First-principles data

V_Si close to the interface between nitrided SiO2 and the polar faces of 4H-SiC (0.6 Å into the 4H-SiC from interface 1, the Si face, (0001), of 4H-SiC against nitrided SiO2, at a site bonded to 3 C + 1 N) was studied in hybrid DFT (HSE06) (remark: one site in one model; the defect moves or rebonds away from this site; this method missed its lab check; includes rebonding), where its optical charge-transition level from charge +1 to 0, relative to the 4H-SiC VBM equals 2.55 eV, its Franck-Condon relaxation energy in charge state 0 after the vertical transition from +1 equals 0.72 eV, its optical charge-transition level from charge 0 to +1, relative to the 4H-SiC VBM equals 1.20 eV, its Franck-Condon relaxation energy in charge state +1 after the vertical transition from 0 equals 0.63 eV and its ΔQ (+1/0) equals 12.4 amu^½ Å.